DFT results

formula, symmetry, theory, remark, result
TiTaWPt, F-43m, EAM (force field), -, volume 17.1 Å³ per atom
Ag2HgGeS4, I-42m, r²SCAN, without LO-TO splitting, highest zone-center phonon frequency 371 cm⁻¹